Q: What does r²SCAN give for BaNiSn2 in Cmcm?
A: The bulk modulus is 58 GPa.

Task: estimate the HSE result for Ba5AgZn4 in P4/mmm, #123.
Answer: bulk modulus 20 GPa

Q: What does MACE-MPA-0 (machine-learned potential) give for Zr2PtPd in P2_1/m, #11?
A: The bulk modulus is 133 GPa.

Q: What does r²SCAN give for Co4AgAl5 in P4/mmm, #123?
A: The bulk modulus is 156 GPa.

Q: What does GGA-PBEsol give for K2In2IBr5 in P1, #1?
A: The bulk modulus is 16 GPa.

Task: estimate the GGA-PBEsol result for Cr4Zn2CS in P-3m1, #164 (remark: not the ground state).
Answer: bulk modulus 171 GPa

Q: What does SevenNet-0 (machine-learned potential) give for VFePdNi in P2/m, #10 (lattice parameters set to MnFePdNi values)?
A: The bulk modulus is 162 GPa.

Task: estimate the HSE result for TaAu2 in Immm, #71.
Answer: bulk modulus 207 GPa

Q: What does HSE give for Rh5Pt in P-62m, #189?
A: The bulk modulus is 285 GPa.

Q: What does GGA-PBEsol give for SrCF in C2/m, #12?
A: The bulk modulus is 57 GPa.

Task: estimate the PET-OMAD-S (machine-learned potential) result for Zn5HgS6 in P1, #1.
Answer: bulk modulus 79 GPa

Q: What does GGA-PBEsol give for Nb10Cr in C2/m?
A: The bulk modulus is 187 GPa.

Q: What does GGA-PBEsol give for Na3InCl6 in R-3?
A: The bulk modulus is 23 GPa.

Experimentally, Li (Im-3m) has a bulk modulus of 11.6 GPa (isothermal).
Task: estimate the GGA-PBEsol result for Li in I4/mmm, #139.
Answer: bulk modulus 14 GPa

Q: What does MACE-MPA-0 (machine-learned potential) give for NdMgPO in R-3m, #166?
A: The bulk modulus is 89 GPa.

Q: What does GGA-PBEsol give for InAl3P4 in Fmmm, #69 (lattice parameters set to InAl3As4 values)?
A: The bulk modulus is 55 GPa.